Compound & Theory & Result \\
\hline
Fm-3m Ca(111)/P6$_{3}$/mmc InSe(0001) & r2SCAN+rVV10 & minimum interfacial distance 2.82 Å; potential step due to the interface dipole -2.50 eV \\
P4$_{2}$/mnm MoO$_{2}$(101)/P2$_{1}$/c Pb$_{2}$O$_{3}$(10-2) & r2SCAN+rVV10 & minimum interfacial distance 1.70 Å; potential step due to the interface dipole -0.643 eV \\
Fm-3m Cu(100)/Pnma CaZrO$_{3}$(010) & r2SCAN+rVV10 & minimum interfacial distance 1.99 Å; potential step due to the interface dipole 1.06 eV \\
Pnma Co$_{2}$Si(001)/Fm-3m CaO(100) & r2SCAN+rVV10 & minimum interfacial distance 1.79 Å; potential step due to the interface dipole 2.54 eV \\
P2$_{1}$/m Nb$_{2}$Se$_{3}$(10-1)/Fm-3m Xe(110) & r2SCAN+rVV10 & minimum interfacial distance 3.79 Å; potential step due to the interface dipole 0.192 eV \\
I4/mmm VNi$_{3}$(001)/I4$_{1}$/a BaWO$_{4}$(112), fit 2 & r2SCAN+rVV10 & minimum interfacial distance 1.86 Å; potential step due to the interface dipole 1.46 eV \\
Pm-3m TbHg(100)/P-43m Cu$_{3}$TaSe$_{4}$(100) & r2SCAN+rVV10 & minimum interfacial distance 2.74 Å; potential step due to the interface dipole -1.33 eV \\
R32 Ni$_{3}$Se$_{2}$(10-11)/I4/mmm Ba$_{3}$In$_{2}$O$_{6}$(001), fit 2 & r2SCAN+rVV10 & minimum interfacial distance 1.93 Å; potential step due to the interface dipole 1.55 eV \\
P-6m2 MoP(10-11) on C2/m Ga2O3(100) & r2SCAN+rVV10 & minimum interfacial distance 2.30 Å; potential step due to the interface dipole 0.0823 eV \\
I41md TaAs(101) on F-43m AlSb(110) & r2SCAN+rVV10 & minimum interfacial distance 2.52 Å; potential step due to the interface dipole 0.471 eV \\
Fm-3m Ac(111)/C2/c SrAl$_{4}$O$_{7}$(100) & r2SCAN+rVV10 & minimum interfacial distance 2.38 Å; potential step due to the interface dipole 1.41 eV \\
Fm-3m CoSi2(111) on P-4m2 AlGaAs2(112) [zincblende (110)] & r2SCAN+rVV10 & minimum interfacial distance 2.35 Å; potential step due to the interface dipole 0.835 eV \\
Fm-3m Mg$_{2}$Sn(110)/P3$_{2}$21 SiO$_{2}$(10-11), fit 3 & r2SCAN+rVV10 & minimum interfacial distance 1.94 Å \\
Cmcm HfTe$_{5}$(010)/P-1 Bi$_{4}$O$_{7}$(010) & r2SCAN+rVV10 & minimum interfacial distance 3.41 Å; potential step due to the interface dipole 0.264 eV \\
Pm-3m HoTl(110)/F-43m InSb(110) & r2SCAN+rVV10 & minimum interfacial distance 2.93 Å; potential step due to the interface dipole -0.311 eV \\
Pm-3m FeNi$_{3}$(110)/P3$_{2}$21 SiO$_{2}$(10-10) & r2SCAN+rVV10 & minimum interfacial distance 1.94 Å \\
Fm-3m VN(100)/F-43m ScPtSb(100) & r2SCAN+rVV10 & minimum interfacial distance 2.05 Å; potential step due to the interface dipole -0.406 eV \\
P6$_{3}$/mmc Mg(0001)/F-43m InP(111)B & r2SCAN+rVV10 & minimum interfacial distance 2.54 Å; potential step due to the interface dipole -1.53 eV \\
I4/mcm W$_{5}$Si$_{3}$(101)/P2$_{1}$2$_{1}$2$_{1}$ BaSiO$_{3}$(001) & r2SCAN+rVV10 & minimum interfacial distance 2.11 Å; potential step due to the interface dipole 3.16 eV \\
Pnma SrRuO3(100) on F-43m BP(110) & r2SCAN+rVV10 & minimum interfacial distance 1.42 Å; potential step due to the interface dipole -0.511 eV \\
Fm-3m Al(110)/Fm-3m KBr(110), fit 3 & r2SCAN+rVV10 & minimum interfacial distance 2.79 Å; potential step due to the interface dipole 1.34 eV \\
P4$_{2}$/mnm IrO$_{2}$(101)/P6$_{3}$mc CdSe(10-10) & r2SCAN+rVV10 & minimum interfacial distance 2.31 Å; potential step due to the interface dipole 0.0175 eV \\
I4$_{1}$/amd YSi$_{2}$(001)/F-43m CdTe(110) & r2SCAN+rVV10 & minimum interfacial distance 2.55 Å; potential step due to the interface dipole -0.0666 eV \\
Cmcm BaPd(010) on F-43m CdSe(110) & r2SCAN+rVV10 & minimum interfacial distance 2.49 Å; potential step due to the interface dipole -2.61 eV \\
Fm-3m Ag(110)/C2/m MgV$_{2}$O$_{6}$(001) & r2SCAN+rVV10 & minimum interfacial distance 2.37 Å; potential step due to the interface dipole -0.412 eV \\
P4$_{2}$/mnm TaO$_{2}$(100)/R-3m MgCN$_{2}$(01-12), fit 2 & r2SCAN+rVV10 & minimum interfacial distance 1.97 Å; potential step due to the interface dipole 0.930 eV \\
Fd-3m NdPt$_{2}$(111)/P6$_{3}$/mmc BN(0001) & r2SCAN+rVV10 & minimum interfacial distance 2.24 Å; potential step due to the interface dipole 1.16 eV \\
I4/mmm SrGa$_{4}$(101)/R-3m RbErO$_{2}$(0001) & r2SCAN+rVV10 & minimum interfacial distance 3.57 Å; potential step due to the interface dipole 3.02 eV \\
P4/mbm Mo$_{3}$B$_{2}$(201)/P4$_{2}$/nmc HfO$_{2}$(100) & r2SCAN+rVV10 & minimum interfacial distance 2.09 Å; potential step due to the interface dipole 2.06 eV \\
Pnma GaO$_{2}$H(100)/Fd-3m Si(100) & r2SCAN+rVV10 & minimum interfacial distance 1.68 Å; potential step due to the interface dipole -0.0548 eV \\
P6$_{3}$/mmc MnSb(10-10)/P-4m2 Ga$_{2}$AsP(112) [zincblende (110)] & r2SCAN+rVV10 & minimum interfacial distance 2.62 Å; potential step due to the interface dipole 0.0411 eV \\
Fm-3m HoTe(100)/Pnma Sb$_{2}$Se$_{3}$(100) & r2SCAN+rVV10 & minimum interfacial distance 2.69 Å; potential step due to the interface dipole -0.780 eV \\